First-principles data

Within DD-PBE0 on HSE06 geometries, the aluminum–vacancy complex (Al(Si)–V(Si)) in diamond cubic silicon in #227 (charge -1, spin 1, about D3d symmetry, nucleus: Si with 4 Si at 2.35 to 2.36 Å, 3.96 Å from the atom with the most spin, mean of 12 alike) (remark: the ground state is unsure; the isotropic part lacks core polarization) is found to have an isotropic hyperfine constant a(²⁹Si) of -3.74 MHz and a ²⁹Si anisotropic hyperfine parameter b (with A∥ = a + 2b) of -1.44 MHz.